Computed values

Task: estimate the HSE06 result for Au<sub>2</sub>CuSn<sub>4</sub> (C2/m) (remark: doubtful: it includes the strain energy of another functional's geometry).
Answer: E<sub>form</sub> -0.07 eV atom⁻¹

Task: estimate the rev-vdW-DF2 result for Zr<sub>2</sub>AuGe<sub>2</sub> (P4/mbm) (remark: doubtful: it includes the strain energy of another functional's geometry).
Answer: E<sub>form</sub> -0.61 eV atom⁻¹

Q: What does r²SCAN+D3(BJ) give for CrTe<sub>2</sub>I (C2/m)?
A: The E<sub>form</sub> is -0.49 eV atom⁻¹.

Q: What does r²SCAN+D4 give for SrAg<sub>3</sub>Ga<sub>2</sub> (C2/m) (remark: doubtful: it includes the strain energy of another functional's geometry)?
A: The E<sub>form</sub> is -0.22 eV atom⁻¹.

Task: estimate the vdW-DF2 result for MgPtIn4 (I4/mcm) (remark: doubtful: it includes the strain energy of another functional's geometry).
Answer: E<sub>form</sub> -0.10 eV atom⁻¹

Q: What does r²SCAN+rVV10 give for Pb<sub>5</sub>Sn<sub>3</sub>S<sub>4</sub>Se<sub>4</sub> (Pmm2)?
A: The E<sub>form</sub> is -0.60 eV atom⁻¹.

Task: estimate the optB86b-vdW result for Bi2In2GaSbSe9 (Cm) (remark: doubtful: it includes the strain energy of another functional's geometry).
Answer: E<sub>form</sub> -0.40 eV atom⁻¹

Q: What does HSE06 give for Cs2ThI2Br4 (I4/mmm)?
A: The E<sub>form</sub> is -1.94 eV atom⁻¹.